First-principles data

* clean Ir(111), C atom (in C14H17Ru; bonded to H, 2 C and Ru; one of 7 alike) of the adsorbed product of the step Ru(EtCp)2 → C14H17Ru* + H* (Ru(EtCp)2 dissociates at a C-H bond of an ethyl's CH3), coverage 0.98 per nm²: RPBE ΔSCF on r2SCAN+rVV10 geometries (remark: not checked against measurements; the product may have lower forms; a charge-transfer final state, so the main line may lie higher) core-level C 1s binding-energy shift (relative to C bonded to H, 2 C and Ru in gaseous Ru(EtCp)2, the lower in binding energy of 2 such, after adding the adsorbate-free surface's work function) 0.37 eV
* zinc blende GaP, Ca_Ga: DFT (r2SCAN) number of unpaired electrons (q = 0) 1, number of unpaired electrons (q = -1) 0.0, Ca local moment for q = 0 (PAW sphere) 0.04 μ_B
* H3O⁺-mediated In–P bond hydrolysis in In(OH)2(H2O)–PH2 (InP cluster model) in aqueous solution, 1 further explicit water, etchant at 1 mol/L, hydrolysis: PBE0-D3(BJ)/SMD//B3LYP-D4 (remark: this method missed its lab check; the metal has fewer neighbors than in many solids, so may react far more easily than its film; the metal may hold too few waters; with so few waters the barrier may be far off; ωB97M-V's barriers on metals are below measured ones) activation free energy at 25 °C (largest rise from the reactants or any earlier minimum) 91.9 kJ/mol, log10 of the reaction rate per bond in 1/s from the Eyring equation at 25 °C with 1 M etchant -3.3
* reaction N2H4* → 2 NH2* on Mo(321) precovered with 1.2 PhEt per nm², 1.67 nm² cell, PhEt: ethylbenzene: harmonic transition-state theory on r2SCAN+rVV10//rev-vdW-DF2 (remark: the same calculation in rev-vdW-DF2 missed its lab check on clean surfaces' barriers; any barrier to entering the layer is left out) log10 of the probability of reaction per impinging gas molecule at 300 °C, provided the layer does not block it 0.0
* single Ti adatom at a close-packed step on vicinal Ta(110): r2SCAN+rVV10 (remark: this method missed its lab check on barriers; functionals disagree on its spin; the slab's magnetism may be an artefact) upper-terrace diffusion barrier (hopping) 0.175 eV, diffusion barrier for hopping along the lower step edge 0.303 eV, step-down diffusion barrier via the hopping mechanism, relative to the upper-edge site 1.339 eV, Ehrlich–Schwöbel barrier via hopping (saddle-point energy at the step minus that on the terrace) 1.189 eV, energy barrier for an adatom at the upper step edge to descend by exchange with a step-edge atom 0.596 eV, Ehrlich–Schwoebel barrier for exchange (step-descent saddle energy minus terrace saddle energy) 0.446 eV
* HfZrO4 [Pc], Ga_Hf-W_Hf, polar orthorhombic phase, Hf and Zr in alternate (001) planes, charge -2, spin 3/2, about C1 symmetry, nucleus: O with 1 Ga at 1.93 Å, 1 W at 2.10 Å and 1 Zr at 2.13 Å, 2.1 Å from the atom with the most spin: r2SCAN on HSE06 geometries oxygen-17 quadrupole coupling constant (QCC) 3.86 MHz, spin density integrated over the atom's Voronoi cell 0.105 electrons
* baddeleyite (ZrO2), F_O-Sc_Zr, charge +1, spin 1/2, on the O site with 3 Zr at a mean 2.09 Å, about C1 symmetry, nucleus: Zr with 7 O at 2.04 to 2.26 Å, 2.26 Å from the atom with the most spin: DD-PBE0 on HSE06 geometries (remark: the isotropic part lacks core polarization) b(⁹¹Zr) (axial hf coupling, A∥ = a + 2b) 0.47 MHz
* rock-salt MgO with 4 Y for Mg and 2 Mg vacancies in 16 formula units, lowest arrangement found, stress-free, space group C2, pseudocubic axes a ≤ b ≤ c: DFT (PBEsol) (remark: the same calculation in PBEsol on the r2SCAN+rVV10 structure missed its lab check) ion-clamped dielectric constant in the a direction 3.60, electronic dielectric constant ε_∞ along b 3.63, electronic (ion-clamped) permittivity along c 3.63